The reaction O-H* + Ru(EtCp)2 → O-Ru(EtCp)* + EtCpH (Ru(EtCp)2 = bis(ethylcyclopentadienyl)ruthenium) at a full inhibitor layer of 1,3-diisopropylimidazol-2-ylidene (bound by IiPr + H* → C9H17N2*; 0.7 per nm²) on a-SiO2 with a surface OH coverage of 4.1 per nm² (surface cell area 1.45 nm², p = 10 Pa) was studied in transition-state theory on ωB97M-V//r2SCAN+rVV10 (remark: not checked against measurements; one patch of a glass that a learned potential made; the product can fall back, so it assumes a further step that takes 1 s; the slab has a lower form; with estimated vibrations), where its log10 of the net rate per site in s⁻¹, ignoring competing reactions (150 °C) equals -18.9, its log10 of the net rate per site in s⁻¹, ignoring competing reactions (250 °C) equals -17.8 and its log10 of the net rate per site in s⁻¹, ignoring competing reactions (350 °C) equals -15.0.
The reaction O-[C3H9Si]* + MoO2Cl2 → O-MoOCl2(O[C3H9Si])* at a full inhibitor layer of hexamethyldisilazane (bound by SiMe3(NHSiMe3) + H* → SiC3H9* + SiC3H11N; 2.7 per nm²) on amorphous Al2O3 with 7.2 OH per nm² (1.11 nm² cell, gas at 10 Pa) was studied in transition-state theory on ωB97M-V//r2SCAN+rVV10 (remark: not checked against measurements; one patch of a glass that a learned potential made; the product can fall back, so it assumes a further step that takes 1 s; the slab has a lower form; with estimated vibrations), where its log10 of the net rate per site in s⁻¹, ignoring competing reactions (250 °C) equals -10.3, its log10 of the net rate per site in s⁻¹, ignoring competing reactions (400 °C) equals -10.7 and its log10 of the net rate per site in s⁻¹, ignoring competing reactions (550 °C) equals -11.2.
The reaction HfCp(NMe2)3 → C11H22HfN3* + H* (by C-H scission; HfCp(NMe2)3 = (cyclopentadienyl)tris(dimethylamido)hafnium) at a full inhibitor layer of (dimethylamino)trimethylsilane (bound by SiMe3(NMe2) → SiC5H14N* + ½ H2; 1.9 per nm²) on bare Ru(0001) (1.57 nm² cell, gas at 10 Pa) was studied in transition-state theory on optB88-vdW//r2SCAN+rVV10 (remark: not checked against measurements; an unconfirmed saddle; assumes that the H is carried off; the inhibitors move aside, over an unknown barrier; with estimated vibrations), where its log10 of the net rate per site in s⁻¹, ignoring competing reactions (150 °C) equals -9.0, its log10 of the net rate per site in s⁻¹, ignoring competing reactions (250 °C) equals -8.6 and its log10 of the net rate per site in s⁻¹, ignoring competing reactions (350 °C) equals -8.3.
Within transition-state theory on ωB97M-V//r2SCAN+rVV10, the reaction MoO2Cl2 → MoO2Cl* + Cl* at a full inhibitor layer of butylphosphonic acid (bound by BuPO3H2 + OH* → PC4H10O3* + H2O; 3.3 per nm²) on a-HfO2 with a surface OH coverage of 6.7 per nm² (surface cell area 1.19 nm², p = 10 Pa) (remark: not checked against measurements; an unconfirmed saddle; one patch of a glass that a learned potential made; the product can fall back, so it assumes a further step that takes 1 s; with estimated vibrations) is found to have a log10 of the net rate per site in s⁻¹, ignoring competing reactions (250 °C) of -4.6, a log10 of the net rate per site in s⁻¹, ignoring competing reactions (400 °C) of -6.7 and a log10 of the net rate per site in s⁻¹, ignoring competing reactions (550 °C) of -7.9.
The reaction N-H* + APTES → N-Si(OEt)2(C3H8N)* + EtOH (APTES = (3-aminopropyl)triethoxysilane) on a-Si3N4 slab terminated by NH2 (4.3 nm⁻²) and NH (4.3 nm⁻²) (surface cell area 1.16 nm², p = 10 Pa) was studied in transition-state theory on ωB97M-V//r2SCAN+rVV10 (remark: r2SCAN+rVV10 missed its lab check on sticking probabilities; a higher saddle may lie on the way; crowded by its periodic images; its edge-sharing tetrahedra may be unusually reactive; one patch of a glass that a learned potential made; the slab has a lower form; with estimated vibrations), where its log10 of the net rate per site in s⁻¹, ignoring competing reactions (150 °C) equals -5.9, its log10 of the net rate per site in s⁻¹, ignoring competing reactions (250 °C) equals -5.6, its log10 of the net rate per site in s⁻¹, ignoring competing reactions (350 °C) equals -5.4 and its log10 of the net rate per site in s⁻¹, ignoring competing reactions (450 °C) equals -5.3.
The reaction MoCl5 → MoCl4* + Cl* at a full inhibitor layer of pentanenitrile (bound by BuCN → C5H8N* + ½ H2; 2.7 per nm²) on clean tungsten (110) surface (surface cell area 1.48 nm², p = 10 Pa) was studied in transition-state theory on optB88-vdW//r2SCAN+rVV10 (remark: not checked against measurements; an unconfirmed saddle; the inhibitors move aside, over an unknown barrier; the product can fall back, so it assumes a further step that takes 1 s; with estimated vibrations), where its log10 of the net rate per site in s⁻¹, ignoring competing reactions (250 °C) equals -0.5, its log10 of the net rate per site in s⁻¹, ignoring competing reactions (400 °C) equals -2.3 and its log10 of the net rate per site in s⁻¹, ignoring competing reactions (550 °C) equals -4.3.
Within transition-state theory on rev-vdW-DF2//r2SCAN+rVV10, the reaction MoF6 → MoF6* (between the inhibitors) at a full inhibitor layer of aniline (bound by aniline → C6H6N* + ½ H2; 4.5 per nm²) on bare TiN(100) (1.78 nm² cell, gas at 10 Pa) (remark: not checked against measurements; from a constrained structure, not a true saddle; the adsorbed precursor is ionized, so this holds only at about one per cell; the top may be a constrained point on the way into the layer; with estimated vibrations) is found to have a log10 of the net rate per site in s⁻¹, ignoring competing reactions (250 °C) of -8.7, a log10 of the net rate per site in s⁻¹, ignoring competing reactions (400 °C) of -6.6 and a log10 of the net rate per site in s⁻¹, ignoring competing reactions (550 °C) of -6.4.